Calculated properties

cubic Hg3P2 (Pn-3m) by DFT-PBE → ρ 8.529 g/cm3, average nearest-neighbor distance 2.758 Å, lattice constant a 6.370 Å, average P-site bond length (6 nearest neighbors) 2.758 Å